Computed values

Crystal, Space group, System, Functional, Remark, Result
monoclinic hafnium dioxide, P2_1/c, "iridium-for-hafnium substitution, defect charge of -3", r²SCAN, -, "Bader charge of O (one atom 3.1 Å from the defect's centre, the higher in value of 2 sorts there) -1.23 e; Bader charge of O (mean over 2 atoms 3.2 Å from the defect's centre) -1.30 e; Bader charge of Hf (one atom 3.5 Å from the defect's centre) 2.64 e; Bader charge of O (one atom 3.5 Å from the defect's centre) -1.36 e; Bader charge of Hf (mean over 2 atoms 3.6 Å from the defect's centre) 2.64 e; Bader charge of O (one atom 4.0 Å from the defect's centre) -1.30 e"
β-trisilicon tetranitride, -, "pair made of a carbon-for-silicon substitution and a missing nitrogen atom, N site (3 × Si, 1.73–1.74 Å), q = -1", r²SCAN, such values missed their lab check; the frozen core may make Si's shifts 10 to 20% too large, initial-state Si 2p binding-energy shift from the perfect crystal (one atom 2.1 Å from the defect's centre) -0.60 eV; initial-state Si 2p binding-energy shift from the perfect crystal (one atom 2.2 Å from the defect's centre) -0.52 eV; initial-state Si 2p binding-energy shift from the perfect crystal (mean over 2 atoms 2.9 Å from the defect's centre) -0.48 eV; initial-state Si 2p binding-energy shift from the perfect crystal (one atom 3.1 Å from the defect's centre) -0.51 eV; initial-state Si 2p binding-energy shift from the perfect crystal (one atom 3.4 Å from the defect's centre) -0.60 eV; initial-state Si 2p binding-energy shift from the perfect crystal (one atom 3.6 Å from the defect's centre) -0.76 eV
gas-phase dissociative electron attachment e⁻ + PGMEA → CH3CHOC(O)CH3⁻ + CH2OMe, -, parent molecule: 1-methoxy-2-propyl acetate, PBE0-D3(BJ)//ωB97X-D3(BJ), not checked against measurements, thermochemical threshold energy at 0 K 3.14 eV
Ru (ruthenium metal), P6_3/mmc, substitutional osmium atom, PBEsol + defect scattering theory, spin-orbit coupling would change it, residual resistivity in the dilute limit (averaged over directions) 0.109 μΩ cm per at.%
"Si(OEt)4 adsorbed on Si(100)-(2×1), with one OH and one H on each dimer, and every OH on the same side of the row", -, "coverage 0.85 per nm², intact", ωB97M-V//r2SCAN+rVV10, not checked against measurements, adsorption energy (negative if bound) -1.00 eV
zinc blende GaN co-doped with 4.17% Mg and 2.08% Nb on the cation sites, -, "fully relaxed, single Ga45Mg2NbN48 SQS", r²SCAN, not checked against measurements, lattice constant a 4.515 Å
clean (110) facet of Mo, -, "tricarbonyl(trimethylenemethane)ruthenium adsorbed on a full inhibitor layer of butanethiol (bound by BuSH → C4H9S* + ½ H2; 5.9 per nm²), surface cell area 1.54 nm²", rev-vdW-DF2//r2SCAN+rVV10, not checked against measurements, molecular adsorption energy (negative if bound) -0.30 eV
InGaZnO4 (indium gallium zinc oxide), P2/m, "pair made of a lithium-for-zinc substitution and a silicon-for-gallium substitution, Ga and Zn ordered in rows, charge 0, C1 symmetry, local vibrational mode: the 3rd highest of 4, mostly of atoms other than the defect's Si", r²SCAN, "its lab check passed, but had no case like this", harmonic wavenumber 806 cm-1; harmonic wavenumber (³⁰Si in place of ²⁸Si at the defect's Si) 804 cm-1
formation of NiHCl(PF3)3 from Ni(PF3)3 and HCl by gas-phase oxidative addition, -, -, PBE0-D3(BJ)//ωB97X-D3(BJ), the same calculation in ωB97M-V missed its lab check on activation energies, "activation enthalpy at 298 K (from separated reactants, singlet path) 1.1 kJ/mol"
a vacancy of Se in free-standing monolayer WSe2 (2H) under 4% biaxial tension, -, -, HSE06, a charge is only barely stable, most stable charge with Fermi level in mid gap 0.00 e; highest stable charge 0.00 e; lowest stable charge -1 e
non-crystalline In–Ga–Zn oxide with [In]:[Ga]:[Zn] = 1:3:6, -, "In atom (bonded to 5 O; 3.66 Å from the defect) at an O vacancy (charge 0; the missing O was bonded to 1 In, 1 Ga and 1 Zn; nearest metals Ga at 1.7 Å, In at 1.8 Å, Zn at 2.5 Å, Zn at 3.3 Å and Zn at 3.5 Å)", r²SCAN, not checked against measurements; a learned potential made the glass; with the core hole its sign may differ, initial-state In 1s binding-energy shift (relative to its element's mean in the defect-free film) -0.12 eV; initial-state In 1s binding-energy shift (relative to the same atom without the defect) 0.10 eV
the reaction SiH2N(C(CH3)(NCH(CH3)2))(CH(CH3)2)* → SiHN(C(CH3)(NCH(CH3)2))(CH(CH3)2)* + H* on Co/Si-terminated CoSi2(110), -, -, harmonic transition-state theory on r2SCAN+rVV10//rev-vdW-DF2, the same calculation in rev-vdW-DF2 missed its lab check on barriers, "log10 of the forward rate constant in s⁻¹ (200 °C) 11.8; log10 of the forward rate constant in s⁻¹ (300 °C) 12.1; log10 of the forward rate constant in s⁻¹ (400 °C) 12.4; log10 of the backward rate constant in s⁻¹ (300 °C, per site at unit coverages) 10.4"